Calculated properties

Calculations on ZrCp(NMe2)3 adsorbed on hydroxylated monoclinic HfO2(001), with 7.6 bridging OH per nm² (coverage 0.95 per nm², reacted: ZrC11H24N3 (with H from the surface, on Hf and O), 3 Zr-C bonds opened) with ωB97M-V//r2SCAN+rVV10 (remark: not checked against measurements; other products may be lower) yield a reactive adsorption energy from the gas (negative if exothermic) of -2.14 eV.